DFT results

At the r2SCAN level, the (100) surface of Y2ZnSe4 (Fd-3m) shows a surface energy of 0.6 J/m^2.
According to r2SCAN, the La2Co(10-1) surface (C2/m) (NSP calculation) has a surface energy of 0.7 J/m^2.
According to r2SCAN, the ErBiO3(111) surface (Ibca) (remark: perhaps lowered by a distortion) has a surface energy of 0.6 J/m^2.
At the r2SCAN level, the SrMgSn(001) surface (Pnma) shows a surface energy of 0.7 J/m^2.
According to r2SCAN, the Lu6WBi2(21-30) surface (P-62m) has a surface energy of 1.0 J/m^2.
According to r2SCAN, the (001) face of Bi2CuO4 (bismuth cuprate) (P4/ncc) has a surface energy of 0.5 J/m^2.
According to PBEsol, the CsCl-type ScIr(111) surface has a surface energy of 2.4 J/m^2.
According to r2SCAN, the AgHg2BS4(100) surface (Pmn21) has a surface energy of 0.2 J/m^2.